Calculated properties

[PBEsol] Nb5V [C2/m]: bulk modulus = 182 GPa
[PBEsol+D3(BJ)-ATM] Na2LiN9 [C2/m]: energy of formation = -0.21 eV per atom
[DD-RSH-CAM+SOC] MgCdZn2Te4 [P-42m]: calculated smallest direct gap = 2.246 eV
[PBEsol] CuAlF4 [I-4]: lowest optical phonon at the zone centre (negative if imaginary) = -59.55 cm⁻¹
[LDA] La2PdNiSb2 [P-6m2] (remark: doubtful: it includes the strain energy of another functional's geometry): energy of formation = -0.97 eV per atom
[r2SCAN+D3(BJ)-ATM] Li2Zn2AsP [Cm]: hole mass (harmonic mean over directions) = 0.224 m_e, energy of mixing from LiZnAs and LiZnP in the P63mc structure = 3.446 meV/atom
[r²SCAN] CaMgGe [P4/nmm]: highest zone-centre vibration of the computed cell = 308.5 cm⁻¹
[SG4] NiAs-type PtSn [P6_3/mmc], +0.75% biaxial strain in the (0001) plane (remark: without LO-TO splitting): top optical phonon = 195 cm⁻¹
[PBEsol] Lu2Pd2PBiO2 [P4mm], on the lattice of La2Pd2PBiO2: lowest optical phonon at the zone centre (negative if imaginary) = 26.08 cm⁻¹
[N12-SX] In3GaP3As [Pm], at 2 GPa: calculated band gap = 1.60 eV
[LDA] TaBS [R-3m]: volume = 13.4 Å³ per atom
[r²SCAN] Cs2PbZnF6 [Fm-3m]: energy of formation = -2.76 eV per atom